Compound & Symmetry & Case & Functional & Maximum local spin moment [Bohr magnetons] \\
\hline
iron tetranitride(110) surface & No. 2 & 3.6 Å film & r2SCAN meta-GGA & 2.526 \\